Simulation summary

* Co2TiSi (Fm-3m), neutral Ti vacancy, Ti-rich: r2SCAN meta-GGA unrelaxed formation energy 3.57 eV, change of net moment -4 μB
* BaAlGe (P-6m2), neutral Ba vacancy, Ba-rich: r2SCAN meta-GGA unrelaxed formation energy 2.81 eV
* NiCu2Zn (P4/mmm), neutral Cu vacancy, Cu-rich: r2SCAN meta-GGA unrelaxed formation energy 1.26 eV, change of net moment 0.0 μB
* Ca1 Cu1 O2 (Cmmm, No. 65), neutral Ca vacancy, under calcium-rich conditions: r2SCAN meta-GGA (remark: Another defect let the crystal relax to a form that is 9 meV per atom lower, so the crystal is unstable at 0 K, and these numbers are for the undistorted form) unrelaxed formation energy 7.82 eV, change of net moment 0.0 μB
* tin(II) sulfate (Pnma, No. 62), neutral O vacancy, O-rich chemical potential, lattice site 4c, frac. coords. [0.42, 0.25, 0.9]: r2SCAN+rVV10 unrelaxed formation energy 3.08 eV, change of net moment 0.0 μB
* Ga1 Ge1 Sr1 (P63/mmc, No. 194), neutral Ga vacancy, under gallium-rich conditions: r2SCAN meta-GGA unrelaxed formation energy 1.35 eV
* Al1 B6 O18 Sr6 Y1 (R-3, No. 148), neutral B vacancy, under boron-rich conditions: r2SCAN meta-GGA unrelaxed formation energy 10.75 eV, change of net moment 1 μB
* Ca2 Ge4 Ir3 Mn1 (P-4m2, No. 115), neutral Ca vacancy, under calcium-rich conditions: r2SCAN meta-GGA unrelaxed formation energy 3.60 eV, change of net moment 0.3 μB